Calculated properties

[DFT-r2SCAN] La3RuSi3 in C2/m, (20-1) surface, ending in La over La and La: change in distance of the outermost La atoms from the slab midplane on relaxation = -0.12 Å
[DFT-r2SCAN] PtMn3 in I4/mmm, (112) slab, terminated by PtMn3 over PtMn3: change in distance of the outermost Mn atoms from the slab midplane on relaxation = 0.05 Å, change in distance of the outermost Pt atoms from the slab midplane on relaxation = -0.09 Å
[DFT-r2SCAN] CaMg5Se6 in C2/m, (11-1) surface, ending in Se over 2 Mg: change in distance of the outermost Se atoms from the slab midplane on relaxation = 0.04 Å
[DFT-r2SCAN] Ru2YBa3O9 in P63/mmc, (10-10) slab, terminated by a half layer of Ba2Y2 over O: change in distance of the outermost Ba atoms from the slab midplane on relaxation = -0.33 Å, change in distance of the outermost Y atoms from the slab midplane on relaxation = -0.13 Å
[r²SCAN+rVV10] monoclinic NbTe2, (40-1) slab, terminated by Te over Te, Te, Nb and Nb: change in distance of the outermost Te atoms from the slab midplane on relaxation = -0.37 Å
[DFT-r2SCAN] Ir3Ca2O8 in R-3m, (0001) slab, terminated by Ca over 3 O: change in distance of the outermost Ca atoms from the slab midplane on relaxation = -0.49 Å
[DFT-r2SCAN] NiBaS2 in P4/nmm, (111) slab, terminated by Ni over Ba: change in distance of the outermost Ni atoms from the slab midplane on relaxation = -0.87 Å
[DFT-r2SCAN] hexagonal ZrO, (10-11) slab, terminated by O over Zr: change in distance of the outermost O atoms from the slab midplane on relaxation = -0.19 Å
[DFT-r2SCAN] ZnSr2Si2O7 in P-421m, (101) slab, terminated by O (out of SiO3) over Sr, SiO2 (out of SiO3) and ZnO: change in distance of the outermost O atoms from the slab midplane on relaxation = -0.06 Å
[DFT-r2SCAN] Zr3C2O in C2/m, (10-1) surface, ending in Zr3C2O over Zr3C2O: change in distance of the outermost C atoms from the slab midplane on relaxation = 0.01 Å, change in distance of the outermost O atoms from the slab midplane on relaxation = -0.03 Å
[DFT-r2SCAN] PtTi4S8 in C2/m, (31-2) surface, ending in half a plane of Pt over 2 S: change in distance of the outermost Pt atoms from the slab midplane on relaxation = -0.40 Å
[DFT-r2SCAN] CsNa2BO3 in Pmmn, (011) surface, ending in CsNa over O: change in distance of the outermost Cs atoms from the slab midplane on relaxation = 0.05 Å, change in distance of the outermost Na atoms from the slab midplane on relaxation = -0.31 Å
[DFT-r2SCAN] Pt4PrB in P6/mmm, (10-11) slab, terminated by a half layer of Pr over B: change in distance of the outermost Pr atoms from the slab midplane on relaxation = -0.40 Å
[DFT-r2SCAN] ZnCu2SiTe2Se2 in C2, (001) slab, terminated by a half layer of Zn over Te: change in distance of the outermost Zn atoms from the slab midplane on relaxation = -1.75 Å
[DFT-r2SCAN] HgZn3S4 in Pmn21, (010) surface, ending in HgZnS over S: change in distance of the outermost Zn atoms from the slab midplane on relaxation = -0.56 Å, change in distance of the outermost Hg atoms from the slab midplane on relaxation = -0.48 Å, change in distance of the outermost S atoms from the slab midplane on relaxation = 0.13 Å
[DFT-r2SCAN] LaB6 in Pm-3m, (100) surface, ending in half a plane of La over B: change in distance of the outermost La atoms from the slab midplane on relaxation = -0.23 Å
[DFT-r2SCAN] Ba2PdGa10 in I4/mmm, (100) surface, ending in Ba2PdGa10 over Ba2PdGa10: change in distance of the outermost Pd atoms from the slab midplane on relaxation = -0.17 Å, change in distance of the outermost Ba atoms from the slab midplane on relaxation = 0.13 Å
[DFT-r2SCAN] NiTaP in Pnma, (001) slab, terminated by Ta over P: change in distance of the outermost Ta atoms from the slab midplane on relaxation = -0.15 Å
[DFT-r2SCAN] TiP2S6 in Fdd2, (110) slab, terminated by P over a half layer of S, 3 S and P: change in distance of the outermost P atoms from the slab midplane on relaxation = 0.42 Å
[r²SCAN+rVV10] C8H8Cu2N8 in P21/c, (011) slab, terminated by Cu (out of Cu2C2N) over C, N, N2H, H, CuC2N (out of Cu2C2N) and N: change in distance of the outermost Cu atoms from the slab midplane on relaxation = -0.35 Å
[DFT-r2SCAN] zinc-blende ZnS in F-43m, (110) slab, terminated by ZnS over ZnS: change in distance of the outermost Zn atoms from the slab midplane on relaxation = -0.43 Å, change in distance of the outermost S atoms from the slab midplane on relaxation = 0.12 Å
[r²SCAN+U] MnCa2O4 in I4/mmm, (110) slab, terminated by a half layer of O over Ca2MnO2: change in distance of the outermost O atoms from the slab midplane on relaxation = -0.27 Å
[r²SCAN+U] CoSrF5 in C2/c, (100) slab, terminated by F over F and SrCoF: change in distance of the outermost F atoms from the slab midplane on relaxation = -0.02 Å
[DFT-r2SCAN] Mn3Ir in P63/mmc, (10-11) surface, ending in 2 Mn over MnIr: change in distance of the outermost Mn atoms from the slab midplane on relaxation = -0.04 Å